## BCN:H glass (20 at.% B, 27 at.% C, 18 at.% N and 35 at.% H, mass density 2.820 g cm⁻³)
r2SCAN+rVV10 results
remark: a learned potential made the glass
E-modulus: 450 GPa
CN_avg: 3.86
mean nearest-neighbour bond distance: 1.516 Å
formation energy relative to the pure elements: 0.0514 eV atom⁻¹
hydrostatic stress (compression positive): 45 GPa

## amorphous Hf69Si31 oxide
r2SCAN with HSE06's shift results
remark: a learned potential made the glass
calculated optical band gap Eg from the Tauc plot: 5.76 eV
n(633 nm): 1.913

## amorphous Ti63Bi25W7Zr5 oxide
r2SCAN+rVV10 results
remark: a learned potential made the glass
gravimetric density: 5.607 g cm⁻³
E-modulus: 91.7 GPa
average cation coordination number: 5.70
mean nearest-neighbour bond distance: 2.053 Å
formation energy relative to the pure elements: -2.81 eV atom⁻¹

## Si36.8O42.3N20.9 glass
DFT-r2SCAN results
remark: a learned potential made the glass
total dielectric constant (electronic + ionic): 5.07

## Nb-La-Hf-O glass (cation ratio Nb:La:Hf = 37:36:27)
DFT-r2SCAN results
remark: a learned potential made the glass
total dielectric constant (electronic + ionic): 23.1

## Si-La-B-O glass (cation ratio Si:La:B = 50:33:17)
DFT-r2SCAN results
remark: a learned potential made the glass
total dielectric constant (electronic + ionic): 10.2

## arsenic-selenium-sulfur glass (19 at.% As, 37 at.% Se and 44 at.% S)
r2SCAN+rVV10 results
remark: a learned potential made the glass
gravimetric density: 3.314 g cm⁻³
E-modulus: 11.4 GPa
CN_avg: 2.19
mean nearest-neighbour bond distance: 2.275 Å
formation energy relative to the pure elements: 0.0343 eV atom⁻¹

## Si18.2La12.7Zr5.4O58.6N5.1 glass
r2SCAN with HSE06's shift results
remark: a learned potential made the glass
calculated optical band gap Eg from the Tauc plot: 4.86 eV
n(633 nm): 1.878

## germanium-arsenic-tellurium glass (18 at.% Ge, 30 at.% As and 52 at.% Te)
DFT-r2SCAN results
remark: a learned potential made the glass
total dielectric constant (electronic + ionic): 19.9

## Si-Ba-Zr-O glass (cation ratio Si:Ba:Zr = 50:25:25)
DFT-r2SCAN results
remark: a learned potential made the glass
total dielectric constant (electronic + ionic): 10.2

## Ta-La-Hf-O glass (cation ratio Ta:La:Hf = 37:36:27)
r2SCAN with HSE06's shift results
remark: a learned potential made the glass
calculated optical band gap Eg from the Tauc plot: 5.06 eV
n(633 nm): 2.075

## amorphous As20Se50S30
DFT-r2SCAN results
remark: a learned potential made the glass
total dielectric constant (electronic + ionic): 8.38

## Sn-Zn-Mg-O glass (cation ratio Sn:Zn:Mg = 70:25:5)
DFT-r2SCAN results
remark: a learned potential made the glass
total dielectric constant (electronic + ionic): 15.3

## arsenic-tellurium-selenium glass (5 at.% As, 28 at.% Te and 67 at.% Se)
r2SCAN+rVV10 results
remark: a learned potential made the glass
gravimetric density: 4.799 g cm⁻³
E-modulus: 14.7 GPa
CN_avg: 2.14
mean nearest-neighbour bond distance: 2.520 Å
formation energy relative to the pure elements: 0.0892 eV atom⁻¹

## Ta-Si-Al-O glass (cation ratio Ta:Si:Al = 55:31:14)
DFT-r2SCAN results
remark: a learned potential made the glass
total dielectric constant (electronic + ionic): 10.1

## Ge-Ti-Nb-Hf-O glass (cation ratio Ge:Ti:Nb:Hf = 42:27:19:12)
r2SCAN+rVV10 results
remark: a learned potential made the glass
gravimetric density: 4.609 g cm⁻³
E-modulus: 74.7 GPa
average cation coordination number: 4.95
mean nearest-neighbour bond distance: 1.889 Å
formation energy relative to the pure elements: -2.59 eV atom⁻¹

## Zn-Ga-Al-O glass (cation ratio Zn:Ga:Al = 60:26:14)
r2SCAN with HSE06's shift results
remark: a learned potential made the glass
n(633 nm): 1.912

## B0.529N0.471:H glass (15 at.% H, density 2.668 g/cm³)
r2SCAN with HSE06's shift results
remark: a learned potential made the glass; this method failed a lab check: refractive index
n(633 nm): 2.212

## Si15Y14.5Al13.2O28.6N28.6 glass
DFT-r2SCAN results
remark: a learned potential made the glass
total dielectric constant (electronic + ionic): 13.2

## germanium-silicon-tellurium-sulfur glass (30 at.% Ge, 5 at.% Si, 20 at.% Te and 45 at.% S)
DFT-r2SCAN results
remark: a learned potential made the glass
total dielectric constant (electronic + ionic): 12.3

## amorphous Si57Ge19Al12Zr12 oxide
r2SCAN with HSE06's shift results
remark: a learned potential made the glass
calculated optical band gap Eg from the Tauc plot: 6.09 eV
n(633 nm): 1.574

## amorphous La50Sc50 oxide
r2SCAN+rVV10 results
remark: a learned potential made the glass
gravimetric density: 5.336 g cm⁻³
E-modulus: 104 GPa
average cation coordination number: 6.20
mean nearest-neighbour bond distance: 2.302 Å
formation energy relative to the pure elements: -3.75 eV atom⁻¹

## GeSe9 glass
DFT-r2SCAN results
remark: a learned potential made the glass
total dielectric constant (electronic + ionic): 7.80

## Ge3Se2S5 glass
r2SCAN with HSE06's shift results
remark: a learned potential made the glass; this method failed a lab check: Tauc gap, between like materials
calculated optical band gap Eg from the Tauc plot: 1.98 eV